First-principles data

Compound  Symmetry  Functional  Average Bader charge of Mg [e]  Average Bader charge of Pd [e]  Average Bader charge of Sn [e]
orthorhombic MgPd2Sn2  Pmmn, #59  r²SCAN  1.60  -1.07  0.26